First-principles data

[the study of adsorption in HSE06+D4 (starting from PBEsol's structures)] orthorhombic Pr3Pt2P (0 1 0) [Cmmm, No. 65]: energy of adsorption of CH3 from the D4-corrected HSE06 hybrid functional = 0.35 eV